We ran PBEsol on ordered Ge₀.₂₅Si₀.₇₅O₂ [P4̄, No. 81] (+2% uniaxial strain along [100]) and found that its unit-cell parameter c is 7.382 Å, its density is 2.521 g/cm³, its average nearest-neighbor distance is 1.635 Å, its smallest first-neighbour distance of germanium is 1.734 Å, its longest Ge–neighbour distance in the first coordination sphere is 1.736 Å and its mean ε_trans is 0.104 %.
In experiments on unstrained Sn3N4 (γ, spinel, Fd-3m), the density is 7.42 g/cm³. We ran PBE on β-Sn₃N₄ [P6₃/m, No. 176] (+0.75% uniaxial strain along [11-20]) and found that its unit-cell parameter c is 3.469 Å, its density is 5.685 g/cm³, its average nearest-neighbor distance is 2.053 Å, its smallest first-neighbour distance of nitrogen is 2.050 Å, its longest N–neighbour distance in the first coordination sphere is 2.080 Å and its mean ε_trans is -0.279 %.
We ran PBEsol on Ba₃Au₂O₆ [I4/mmm, No. 139] (remark: doubtful) and found that its unit-cell parameter c is 21.87 Å.
Experiment gives unstrained ScAlO3 (perovskite, Pnma) a density of 4.28 g/cm³. We ran PBE on ScAlO₃ [R32, No. 155] (-0.75% biaxial strain in the (10-10) plane) and found that its unit-cell parameter c is 13.57 Å, its density is 3.917 g/cm³, its average nearest-neighbor distance is 1.957 Å, its smallest first-neighbour distance of scandium is 2.014 Å, its longest Sc–neighbour distance in the first coordination sphere is 2.224 Å and its strain along the (101̄0) plane normal is 0.569 %.